{"formula": "cleavage of one H atom from adsorbed CH3CHCH2 to form CH3CHCH* and H* on the Sc/Si termination of ScSi(010) (axes chosen so that c < a < b)", "xc": "rev-vdW-DF2", "remark": "not checked against measurements", "reaction energy with each species adsorbed separately [eV]": -0.01}
{"formula": "surface reaction C5H5* + O* → cyclo[CCHCHCHCH]* + OH* over Cu(111)", "xc": "r2SCAN+rVV10//rev-vdW-DF2", "remark": "not checked against measurements", "reaction energy with each species adsorbed separately [eV]": 0.58}
{"formula": "CH3CH2OH* → CH3CHOH* + H* on Ir(111) at an hfac precoverage of 1.9 nm⁻²", "case": "1.61 nm² cell, hfac: hexafluoroacetylacetonate", "xc": "rev-vdW-DF2", "remark": "not checked against measurements", "reaction energy with each species adsorbed separately [eV]": 0.08}
{"formula": "surface reaction CH2CH2NH2_ads → CHCH2NH2_ads + H_ads on CoSi2(110), Co/Si termination", "xc": "rev-vdW-DF2", "remark": "not checked against measurements", "reaction energy with each species adsorbed separately [eV]": 0.16}
{"formula": "amorphous SiCN:H with a hydrogen content of 21 at.% (simulation cell Si46N32C26H28)", "case": "reaction Si-N + HCl → Si-Cl + H-N of one molecule with one Si-N bond, reaction at one 1.79 Å bond selected for a low product state, where the attacked Si has 1 H and 3 N ligands and the departing N binds 3 Si at 89° and 120° to that bond", "xc": "rev-vdW-DF2 on r2SCAN+rVV10 geometries", "remark": "the same calculation in r2SCAN+rVV10 missed its lab check on reaction energies; the glass is a bond-switching model; this glass's gap and easiest reactions may be those of defects", "energy change on reaction, starting from the free gas and the gas-free glass (negative when favoured) [eV]": -1.35}
{"formula": "amorphous phase of Si2N2O", "case": "reaction Si-O + H2S → Si-SH + H-O of one molecule with one Si-O bond, attack on Si bonded to 1 O and 3 N, cleaving one typical 1.64 Å bond to O that bridges 2 Si at 133°", "xc": "rev-vdW-DF2 on r2SCAN+rVV10 geometries", "remark": "the same calculation in r2SCAN+rVV10 missed its lab check on reaction energies; a learned potential made the glass; the attacked bond doesn't fully break", "energy change on reaction, starting from the free gas and the gas-free glass (negative when favoured) [eV]": 2.44}
{"formula": "the reaction Hf(N(CH3)2)Cp(NH)* + H* → HfCp(NH)* + HN(CH3)2* on Hf/N-terminated HfN(100)", "xc": "RPBE//rev-vdW-DF2", "remark": "this method puts whole depositions too far uphill", "reaction energy with each species adsorbed separately [eV]": 1.11}
{"formula": "HI* → H* + I* on PF3-precovered Mo(110) (3.6 PF3/nm²)", "case": "lateral cell area: 1.12 nm²", "xc": "RPBE//rev-vdW-DF2", "remark": "not checked against measurements", "reaction energy with each species adsorbed separately [eV]": -2.42}
{"formula": "hydroxylated m-HfO2(-111) with 2.3 terminal and 2.3 bridging OH per nm²", "case": "reaction O-H* + GaMe3 → O-GaMe2* + CH4 (first ligand exchange), lateral cell size 1.31 nm²", "xc": "r2SCAN+rVV10", "remark": "not checked against measurements; other bonds change too", "ΔE from infinitely separated reactants to infinitely separated products [eV]": -1.16, "relative energy of the adsorbed product state before desorption (separated reactants = 0) [eV]": -1.49, "ΔE_des (gaseous product) [eV]": 0.33}
{"formula": "amorphous phase of Y2Si2O7", "case": "reaction Y-O + NH3 → Y-NH2 + H-O of one molecule with one Y-O bond, scissile Y–O bond of 2.26 Å, picked for low TS and product energy, attacked Y bound to 8 O, leaving O bound to 1 Si and 2 Y at angles of 98° and 141° to the bond", "xc": "r2SCAN on r2SCAN+rVV10 geometries", "remark": "the same calculation in r2SCAN+rVV10 missed its lab check on reaction energies; a learned potential made the glass; other bonds change too; the search is unsure in glasses with a metal; the attacked bond doesn't fully break", "energy change on reaction, starting from the free gas and the gas-free glass (negative when favoured) [eV]": -0.30}
{"formula": "the reaction Ru(CO)5* + O* → Ru(CO)4* + CO2* on Ru(0001)", "xc": "rev-vdW-DF2", "remark": "this method puts whole depositions too far uphill; a ligand is bound by another atom than usual", "reaction energy with each species adsorbed separately [eV]": 1.17}
{"formula": "the reaction Rh(EtCp)(cod)* + H* → Rh(cod)* + EtCpH* on Rh(100)", "case": "EtCpH: 1-ethylcyclopentadiene, cod: 1,5-cyclooctadiene", "xc": "optB88-vdW//rev-vdW-DF2", "remark": "this method puts whole depositions too far uphill; an adsorbed state has a lower form, perhaps behind a barrier", "reaction energy with each species adsorbed separately [eV]": -1.86}